Q: What does hybrid DFT (HSE06) give for alpha-PbO2-type MnF2?
A: The lattice parameter a is 4.947 angstrom, the lattice constant b is 5.869 angstrom and the unit-cell edge length c is 5.390 angstrom.

Task: estimate the mBEEF result for AgAuMg2Ba in No. 107.
Answer: electronic density of states near the Fermi level (within about 0.2 eV) 0.472 states/eV per atom

Q: What does DFT (r2SCAN) give for NiRh4Ca2B4 in No. 69?
A: The lattice parameter a is 5.481 angstrom, the lattice constant b is 9.314 angstrom and the unit-cell edge length c is 11.23 angstrom.

Task: estimate the PET-MAD-S 1.6 (machine-learned potential) result for the ZnCu2I4 (101) surface in No. 121 (21.3-Å-thick slab).
Answer: surface energy γ 0.13 J m⁻²

Task: estimate the DFT (r2SCAN) result for the MoTi2Ge2 (100) surface in No. 127 (13.2-Å-thick slab).
Answer: electronic density of states near the Fermi level (within about 0.2 eV) 0.680 states/eV per atom

Task: estimate the DFT (r2SCAN) result for Te replacing Hg (TeHg) in HgCu2SiS4 in No. 31 (on 1 of 4 sublattice sites).
Answer: energy of substitution 2.16 eV

Task: estimate the DFT (LDA) result for the Zn3Au2Rh (110) surface in No. 123 (6.4-Å-thick slab) (remark: doubtful: it includes the strain energy of another functional's geometry).
Answer: surface energy γ 1.82 J m⁻²

Q: What does PET-OMat-S (machine-learned potential) give for Cs replacing Ba (CsBa) in Cu2BaO2 in No. 141 (on 1 of 6 sublattice sites)?
A: The energy of substitution is 2.40 eV.

Q: What does r²SCAN+D4 give for AlCdAgTe3 in No. 8?
A: The calculated bandgap energy is 0.94 eV.

Q: What does r²SCAN+SOC give for a neutral Cu interstitial (Cu_i) in In4PAs2Sb in No. 1 (32-atom supercell, referenced to the pure elements) (remark: doubtful: it includes the strain energy of another functional's geometry)?
A: The E_f is 1.62 eV.

Q: What does rev-vdW-DF2 give for a neutral Se monovacancy (VSe) (site 4 of 4) in Ge8S3Se4Te in No. 6 (32-atom supercell, referenced to the pure elements) (remark: doubtful: it includes the strain energy of another functional's geometry)?
A: The E_f is 2.11 eV.

Q: What does v2-sregTM give for a neutral As monovacancy (VAs) in Ti5As3 in No. 193 (32-atom simulation cell)?
A: The electronic density of states near the Fermi level (within about 0.4 eV) is 0.871 states/eV per atom.

Task: estimate the rev-vdW-DF2 result for a sheet of W2S3Te in C2/m (2 layers).
Answer: calculated bandgap energy 0.94 eV

Task: estimate the r²SCAN+D3(BJ) result for Sn5As4P in I4/mmm (remark: doubtful).
Answer: electronic density of states near the Fermi level (within about 0.2 eV) 0.393 states/eV per atom

Task: estimate the hybrid DFT (HSE06) result for the Sn3InIr2Ca2 (010) surface in No. 8 (6.5-Å-thick slab).
Answer: calculated bandgap energy 0.00 eV

Task: estimate the r²SCAN+D3(BJ) result for the (100) surface of H2V2O5 in C2/m (11.9 Å film).
Answer: net spin moment 0.22 μB per atom

Q: What does DFT (r2SCAN) give for the Si4CGe3 (11-20) surface in No. 156 (3.7-Å-thick slab)?
A: The calculated bandgap energy is 0.83 eV.

Q: What does vdW-DF-C09 give for the (001) surface of MnPd4 in I4/m (3.9 Å film) (remark: not the ground state)?
A: The electronic density of states near the Fermi level (within about 0.2 eV) is 1.033 states/eV per atom, the spin polarization P close to the Fermi level is 23.01 % and the maximum atom-resolved spin moment is 4.259 Bohr magnetons.

Task: estimate the DFT (r2SCAN) result for the Hg2SnCs2Te4 (100) surface in No. 12 (8.1-Å-thick slab).
Answer: E_vac − E_VBM 4.55 eV

Task: estimate the r²SCAN+SOC result for PdMgSrBa in No. 160.
Answer: enthalpy of formation -0.34 eV per atom

Q: What does DFT (LDA) give for Al replacing Si (AlSi) (site 5 of 5) in GeSi11 in No. 157 (on 1 of 66 sublattice sites) (remark: doubtful: it includes the strain energy of another functional's geometry)?
A: The energy of substitution is 0.58 eV.

Task: estimate the HSE12 result for a two-dimensional structure of Sb2SeTe2 in No. 10 (layer count 2).
Answer: E_vac − E_VBM 5.26 eV

Q: What does DFT (LDA) give for the ZnRhRuTi (110) surface in No. 216 (6.4-Å-thick slab)?
A: The work function is 4.69 eV.

Task: estimate the vdW-DF-C09 result for a (001)-cut slab of CoFe2 (slab thickness ca. 12 Å, Miller indices {110} in the underlying cubic lattice, Ru substitution at the outermost Fe positions).
Answer: net spin moment 1.41 μB per atom

Q: What does DFT (r2SCAN) give for Al2ZnCu4Sc in No. 123?
A: The electronic density of states near the Fermi level (within about 0.4 eV) is 0.359 states/eV per atom.

Task: estimate the DFT (PBEsol) result for ZrHf3Sb2As2 in No. 156.
Answer: electronic density of states near the Fermi level (within about 0.4 eV) 0.281 states/eV per atom

Q: What does DFT (r2SCAN) give for Al2Co3Ti2 in No. 160 (remark: doubtful: two programs disagree under PBEsol)?
A: The net spin moment is 0.57 μB per atom.

Q: What does SOGGA give for the Al2CoY (001) surface in No. 63 (3.5-Å-thick slab)?
A: The work function is 3.61 eV.

Q: What does rVV10 give for a sheet of CdI2 in R-3m (2 layers)?
A: The conduction-band effective mass is 0.46 m_0.

Q: What does rVV10 give for NiSeS in R-3m?
A: The bulk modulus B is 65 GPa.

Task: estimate the HISS result for YMg3Ca2 in No. 123.
Answer: calculated bandgap energy 0.00 eV

Task: estimate the HSEsol result for the Ga3RhSc4 (110) surface in No. 123 (4.7-Å-thick slab).
Answer: electronic density of states near the Fermi level (within about 0.2 eV) 0.750 states/eV per atom